Calculated properties

Task: estimate the SevenNet-l3i5+D3(BJ) (machine-learned potential) result for monoclinic CaMg5Se6 [C2/m, #12].
Answer: shear modulus (Hill average) 35.90 GPa, Young's modulus (Hill average) 90.78 GPa, Poisson's ratio (Hill average) 0.264, longitudinal speed of sound in a polycrystal 5.160 km/s, transverse speed of sound in a polycrystal 2.920 km/s and elastic Debye temperature 351.1 K

Task: estimate the MACE-MPA-0 (machine-learned potential) result for rhombohedral Zr2V3Cr [R-3m, #166] (remark: doubtful: it relaxed to a cell whose proportions differ from the given one's by over 8%).
Answer: shear modulus (Hill average) 33.62 GPa, Young's modulus (Hill average) 93.13 GPa, elastic constant C11 191.6 GPa, elastic constant C12 109.0 GPa, elastic constant C13 118.9 GPa and elastic constant C33 147.6 GPa

Q: What does PET-OMat-S (machine-learned potential) give for monoclinic Sr5Ca3N4Se [Cm, #8]?
A: The shear modulus (Hill average) is 17.49 GPa, the Young's modulus (Hill average) is 45.84 GPa, the highest zone-centre vibration of the computed cell is 440.0 cm⁻¹, the Poisson's ratio (Hill average) is 0.310, the longitudinal speed of sound in a polycrystal is 4.307 km/s and the transverse speed of sound in a polycrystal is 2.259 km/s.

Task: estimate the MACE-MPA-0 (machine-learned potential) result for tetragonal SrFeCoP2 [I-4m2, #119].
Answer: shear modulus (Hill average) 45.91 GPa, Young's modulus (Hill average) 118.2 GPa, elastic constant C11 196.2 GPa, elastic constant C12 53.43 GPa, elastic constant C13 64.62 GPa and elastic constant C33 105.7 GPa

Task: estimate the PET-OMat-S+D3(BJ) (machine-learned potential) result for orthorhombic ZnSiPBi [I2_12_12_1, #24].
Answer: shear modulus (Hill average) 26.28 GPa, Young's modulus (Hill average) 69.03 GPa, Poisson's ratio (Hill average) 0.313, longitudinal speed of sound in a polycrystal 4.083 km/s, transverse speed of sound in a polycrystal 2.129 km/s and elastic Debye temperature 246.3 K

Q: What does PET-MAD-S 1.6 (machine-learned potential) give for In2Ga3AlNP5 [Cm]?
A: The shear modulus (Hill average) is 45.42 GPa, the Young's modulus (Hill average) is 115.1 GPa, the highest zone-centre vibration of the computed cell is 533.8 cm⁻¹, the energy of mixing from In5AlNP5 and Ga5AlNP5 in the Cm structure is -11.13 meV/atom, the Poisson's ratio (Hill average) is 0.267 and the Vickers hardness (empirical estimate) is 6.858 GPa.

Q: What does MACE-MPA-0 (machine-learned potential) give for tetragonal Ti2VPt [P4/mmm, #123]?
A: The shear modulus (Hill average) is 55.53 GPa, the Young's modulus (Hill average) is 148.0 GPa, the elastic constant C11 is 198.8 GPa, the elastic constant C12 is 119.4 GPa, the elastic constant C13 is 111.3 GPa and the elastic constant C33 is 244.7 GPa.

Q: What does DFT (PBEsol) give for triclinic BeInAlSeS3 [P1, #1]?
A: The shear modulus (Hill average) is 27.59 GPa, the Young's modulus (Hill average) is 69.81 GPa, the highest zone-centre vibration of the computed cell is 538.8 cm⁻¹, the energy of mixing from BeInAlSe4 and BeInAlS4 in the I-4 structure is 3.206 meV/atom, the Poisson's ratio (Hill average) is 0.265 and the longitudinal speed of sound in a polycrystal is 4.873 km/s.